First-principles data

RhO2 (R-3m, no. 166), lattice fixed to that of CoO2; MS-B86bl; DOS within ~0.2 eV of EF 0.525 states/eV per atom; Fermi-surface average of vF 1.372 10⁵ m/s; spin polarization near the Fermi level -46.14 %; largest on-site spin moment 0.622 μ_B
SiBi4Se7 (P-3m1, no. 164), (0001) plane strained biaxially by -1.5%; SCAN0; theoretical lowest direct band-gap energy E_dir 1.536 eV